Calculations on the 99Ru Mössbauer spectrum of Mg3RuZn8 [P3m1] with DFT (r2SCAN) yield an isomer shift against Ru metal (Ru) of -0.79 mm/s, a quadrupole coupling (Ru) of 0.19 mm/s, a field gradient Vzz (Ru) of 2.43 ×10²¹ V/m² and a field gradient's asymmetry (Ru) of 0.00. Calculations on RhPd2Pt2 [R-3m] with DFT (r2SCAN) yield a magnetisation of 0.41 T and a spin polarisation at Fermi level of -2 %.